First-principles data

With r²SCAN, we obtain for LaSc₂Ag₂ [P4/mbm] an occupation n_5d per La atom of 2.7, a centroid of the occupied La 5d PDOS (EF = 0) of -1.19 eV, an occupation n_4f per La atom of 0.1, a centroid of the occupied La 4f PDOS (EF = 0) of -0.99 eV, an occupation n_3d per Sc atom of 1.7 and a centroid of the occupied Sc 3d PDOS (EF = 0) of -1.26 eV.
Calculations on KTlCl4 [I41/a] with r²SCAN+rVV10 yield an occupation n_3p per K atom of 6.0, a DOS-weighted average of E − E_VBM over occupied K 3p states of -10.86 eV, an occupation n_6s per Tl atom of 1.0, a DOS-weighted average of E − E_VBM over occupied Tl 6s states of -5.63 eV, an occupation n_6p per Tl atom of 1.3 and an occupation n_3p per Cl atom of 5.5.
With r²SCAN, we obtain for Zr₃SiN [Cmcm] an occupation n_4d per Zr atom of 2.9, a centroid of the occupied Zr 4d PDOS (EF = 0) of -2.18 eV, an occupation n_3p per Si atom of 3.0, a centroid of the occupied Si 3p PDOS (EF = 0) of -2.70 eV, an occupation n_2p per N atom of 4.1 and a centroid of the occupied N 2p PDOS (EF = 0) of -4.68 eV.
Calculations on UAm₂N₄ [Pbam] with r²SCAN yield an occupation n_5f per Am atom of 6.3, a centroid of the occupied Am 5f PDOS (EF = 0) of -0.70 eV, an occupation n_2p per N atom of 3.7 and a centroid of the occupied N 2p PDOS (EF = 0) of -2.85 eV.
With r²SCAN, we obtain for Sc₄Zr₂Ge₃C₃ [C2/c] an occupation n_3d per Sc atom of 1.7, an occupation n_4d per Zr atom of 2.8, an occupation n_4s per Ge atom of 1.5, a centroid of the occupied Ge 4s PDOS (EF = 0) of -8.17 eV, an occupation n_4p per Ge atom of 3.0 and a centroid of the occupied Ge 4p PDOS (EF = 0) of -2.26 eV.
With r²SCAN, we obtain for BaPd3Ge2 [P6/mmm] an occupation n_4p per Ge atom of 3.0 and a centroid of the occupied Ge 4p PDOS (EF = 0) of -3.57 eV.
With r²SCAN, we obtain for Cu₂Si [Cm] an occupation n_3d per Cu atom of 9.7, a centroid of the occupied Cu 3d PDOS (EF = 0) of -3.97 eV, an occupation n_3p per Si atom of 3.2 and a centroid of the occupied Si 3p PDOS (EF = 0) of -4.95 eV.
With r²SCAN, we obtain for Sc₂S₃ (scandium(III) sulfide) [Pnma] an occupation n_3d per Sc atom of 1.6, an occupation n_3p per S atom of 4.8 and a DOS-weighted average of E − E_VBM over occupied S 3p states of -2.40 eV.